Calculated properties

Formula; Symmetry; System; Theory; Remark; Result
single germanium vacancy near the boundary between SiO2 and (110) Si0.75Ge0.25 pseudomorphically strained to silicon; -; 8.7 Å from interface 1 on the Si0.75Ge0.25 side, at a site with 2 Ge and 2 Si nearest neighbours; HSE06 hybrid DFT; "one site in one model; this method missed its lab check"; isotropic part of the 29Si hyperfine tensor at the atom with the largest spin, charge state -1 -401.9 MHz
amorphous In-Ga-Zn oxide (In:Ga:Zn = 1:1:2); -; "O atom (neighbours Ga at 1.85 Å (which has 4 O), Zn at 1.90 Å (4 O), Ga at 1.94 Å (3 O); 3.09 Å from the defect) at an O vacancy holding one H (charge -1; as H on metal; the missing O was bonded to 1 Ga and 2 Zn; nearest metals Zn at 1.6 Å, Ga at 1.7 Å, Zn at 2.1 Å, Zn at 3.2 Å and Ga at 3.3 Å)"; HSE06 on r2SCAN geometries; "such values missed their lab check; a learned potential made the glass; it may ionize in a larger cell; metals trap two of the electrons, and in HSE06 such forms are almost never as stable as charge +1"; "NQCC C_Q for ¹⁷O 5.42 MHz; EFG asymmetry parameter η 0.52"
the reaction Ru(tmm)(CO)3* → Ru(CO)3* + tmm* on Al/Ru-terminated RuAl(110); -; tmm: trimethylenemethane; harmonic transition-state theory on optB88-vdW//rev-vdW-DF2; "the same calculation in rev-vdW-DF2 missed its lab check on barriers; a pose with a barely broken bond is lower; DFT didn't follow the whole path"; "log10 of the forward rate constant in s⁻¹ at 200 °C 10.6; log10 of the forward rate constant in s⁻¹ at 300 °C 10.9; log10 of the forward rate constant in s⁻¹ at 400 °C 11.2"
hafnium zirconate (HfZrO4); Pc, no. 7; C dopant on an O site (CO), 2Hf+2Zr-coordinated O site (mean 2.19 Å), net spin polarization 1 μB in the -1 charge state and 0 μB in the -2 charge state; DD-r2SCAN; one charge is never the lowest (negative U); "configuration coordinate displacement ΔQ for the -1/-2 transition 2.62 amu^½ Å; maximum atomic displacement between charge states -1 and -2 0.11 Å"
Br-covered Si(001)-2×1; -; neutral Sn atom on Si's site, 2.36 nm² cell; ωB97M-V//r2SCAN+rVV10; r2SCAN+rVV10 missed its lab check; ΔE(9→6), negative when favorable -0.01 eV
4H-carborundum; -; P-Mg pair (PSi–MgSi), 4H polytype, charge +1, spin 1, on the quasi-cubic site of Si and the quasi-cubic site of Si, about C1 symmetry, nucleus: Si with 4 C at 1.85 to 1.88 Å, 1.85 Å from the atom with the most spin; r2SCAN on HSE06 geometries; the isotropic part lacks core polarization; "²⁹Si isotropic hf coupling (A_xx + A_yy + A_zz)/3 14.6 MHz; axial component b of the ²⁹Si hyperfine tensor (A∥ = a + 2b) -0.51 MHz"
bixbyite diindium trioxide; Ia-3, no. 206; vacancy-N pair (VIn–NO), charge +1, spin 1/2, on the In site with 6 O at a mean 2.19 Å, about C1 symmetry, nucleus: In with 5 O at 2.08 to 2.22 Å, 3.43 Å from the atom with the most spin; r2SCAN on HSE06 geometries; this charge is never the stable one; site spin magnetisation (Voronoi-cell integration) 0.002 electrons
amorphous Ga-Zn oxide (Ga:Zn = 2:1); -; Zn atom (bonded to 4 O at 1.84 to 2.09 Å), defect-free, quenched sample 6; r2SCAN with semicore states; "such values missed their lab check; a learned potential made the glass; the sign means little, as η is near 1"; C_Q(⁶⁷Zn) 29.7 MHz
BCl3 on a clean Si(111) slab with a (2×2) adatom–rest-atom structure; -; intact molecule, surface coverage 0.65 nm^-2; r2SCAN+rVV10; at best metastable, as a reacted form is lower in r2SCAN+rVV10; "shortest adsorbate–surface B–Si distance 2.08 Å; largest change in B-Cl bond length on adsorption 0.121 Å"
amorphous In-Ga oxide (In:Ga = 1:2); -; "Ga atom (with a share of the trapped electrons; neighbours O at 1.92, 1.94, 2.04 and 2.21 Å; nearest metal Ga at 2.64 Å; 1.66 Å from the defect) at an O vacancy (charge 0; the missing O was bonded to 1 In and 3 Ga; nearest metals Ga at 1.6 Å, Ga at 1.7 Å, Ga at 2.3 Å, In at 2.7 Å and Ga at 3.2 Å)"; HSE06 ΔSCF on r2SCAN geometries; "not checked against measurements; a learned potential made the glass"; Ga 2p core-level shift (CLS) from the mean Ga binding energy in the pristine film -0.38 eV
hydroxylated wurtzite ZnO(0001) with a bridging OH density of 5.6 × 10¹⁴ cm⁻²; -; "surface Zn atom (bonded to 3 O, and to O of the adsorbate; 1.2 Å below the adsorbate-free surface's top heavy atom) beside the adsorbed product of the step O-SnCl3* + H2O → O-SnCl2(OH)* + HCl (earlier: SnCl4 binds at O-H and loses Cl as HCl), θ = 0.92 nm⁻²"; r2SCAN ΔSCF on r2SCAN+rVV10 geometries; "its lab check passed, but had no case like this; the slab has an unscreened polarization field; the slab's own field lowers the top's lines by roughly 0.2 eV against the substrate's; the product may have lower forms"; "Zn 2p3/2 relative binding energy (substrate line set to zero) 0.25 eV; ΔBE_initial(Zn 2p3/2) vs. substrate peak 0.05 eV"
(100)-oriented MgO with a clean surface; -; ligand transfer O* + TaF5 → O-TaF4* + F*, which hands F to a top Mg atom (originally bonded to 5 O), lateral cell area of 1.41 nm²; rev-vdW-DF2//r2SCAN+rVV10; "not checked against measurements; a higher saddle may lie on the way; a lower path may exist; the saddle may be that of another motion"; "reaction barrier with respect to the adsorbed reactant 2.55 eV; E_TS − E_separated reactants -0.24 eV; backward reaction barrier 0.12 eV"